Calculated properties

PBEsol run on molybdenum disilicide (I4/mmm, no. 139), randomly distributed H interstitials, 3.2 per 100 lattice sites finished: root mean square deviation (RMSD) of atomic positions from the lattice sites = 0.04 angstrom, largest principal strain against the perfect crystal at equal volume (in any cell, uncertain by up to 2 points) = 0.2 %, average number of Si neighbors per interstitial atom = 2, average number of Mo neighbors per interstitial atom = 2
PBEsol run on IrAl (Pm-3m), randomly placed Ir atoms on Al sites, 6.1 per 100 lattice sites, or 12% of the Al sites (remark: a cell changed shape, which a film might not allow) finished: root mean square deviation (RMSD) of atomic positions from the lattice sites = 0.18 angstrom, largest principal strain against the perfect crystal at equal volume (in any cell, uncertain by up to 2 points) = 6.4 %
PBEsol run on niobium trialuminide (I4/mmm, no. 139), niobium atoms randomly occupying aluminum lattice sites, D022 structure, 12.0 per 100 lattice sites, or 16% of the Al sites finished: root mean square deviation (RMSD) of atomic positions from the lattice sites = 0.08 angstrom, largest principal strain against the perfect crystal at equal volume (in any cell, uncertain by up to 2 points) = 2.3 %
PBEsol run on lithium aluminide (Fd-3m, no. 227), antisite mixing between the sublattices, long-range order parameter 0.00, where 1 is ordered and 0 random (remark: a cell changed shape, which a film might not allow) finished: root mean square deviation (RMSD) of atomic positions from the lattice sites = 0.42 angstrom, largest principal strain against the perfect crystal at equal volume (in any cell, uncertain by up to 2 points) = 12.9 %
PBEsol run on NiAl (Pm-3m), randomly placed interstitial O atoms, 11.8 per 100 lattice sites finished: root mean square deviation (RMSD) of atomic positions from the lattice sites = 0.27 angstrom, largest principal strain against the perfect crystal at equal volume (in any cell, uncertain by up to 2 points) = 1.8 %, average number of Al neighbors per interstitial atom = 2.3, average number of Ni neighbors per interstitial atom = 2
PBEsol run on titanium aluminide (P4/mmm, no. 123), antisite mixing between the sublattices, long-range order parameter 0.90, where 1 is ordered and 0 random finished: root mean square deviation (RMSD) of atomic positions from the lattice sites = 0.04 angstrom, largest principal strain against the perfect crystal at equal volume (in any cell, uncertain by up to 2 points) = 1.1 %
PBEsol run on scandium trialuminide (Pm-3m, no. 221), aluminum atoms randomly occupying scandium lattice sites, 2.9 per 100 lattice sites, or 12% of the Sc sites finished: root mean square deviation (RMSD) of atomic positions from the lattice sites = 0.03 angstrom, largest principal strain against the perfect crystal at equal volume (in any cell, uncertain by up to 2 points) = 0.1 %
PBEsol run on HfAl (Cmcm, no. 63), hafnium atoms randomly occupying aluminum lattice sites, 6.2 per 100 lattice sites, or 12% of the Al sites finished: root mean square deviation (RMSD) of atomic positions from the lattice sites = 0.11 angstrom, largest principal strain against the perfect crystal at equal volume (in any cell, uncertain by up to 2 points) = 2.1 %